Q: What does PBEsol ΔSCF on r2SCAN+rVV10 geometries give for a surface Si atom (bonded to 4 Ni and Si, and to Cl of the adsorbate; 0.1 Å above the adsorbate-free surface's top heavy atom; one of 2 alike) beside intact adsorbed SnCl4 on clean NiSi(010) slab (Miller indices referred to the Pnma cell with b shortest) (coverage = 0.89/nm2) (remark: its lab check passed, but had no case like this; the thin slab distorts; the surface is metastable, as it has a lower form; partly dissociated, with a bond stretched by over 18%; at best metastable, as a reacted form is lower)?
A: The core-level Si 2p3/2 binding energy (from the Fermi level, calibrated to one measured line) is 100.07 eV and the core-level Si 2p3/2 binding-energy shift (relative to the substrate's own line) is 0.31 eV.

Q: What does r2SCAN ΔSCF on r2SCAN+rVV10 geometries give for a Si atom (in SiH2; bonded to 2 H, and to N of the surface) of the adsorbed product of the step N-SiH3* + H → N-SiH2* + H2 (earlier: SiH3(NiPr2) binds at N-H and loses NiPr2 as HNiPr2) on β-Si3N4(0001) with 6.0 NH2 and 6.0 NH per nm² (coverage 0.67 per nm²) (remark: its lab check passed, but had no case like this; the product may have lower forms; less sure, as electrons probably drifted into a level that the hole pulls down)?
A: The core-level Si 2p3/2 binding energy (from the vacuum level of the adsorbate-free surface, calibrated to one measured line) is 104.73 eV, the core-level Si 2p3/2 binding-energy shift (relative to the substrate's own line) is 0.06 eV and the final-state (screening) part of the Si 2p3/2 shift (relative to the substrate's own line) is 0.10 eV.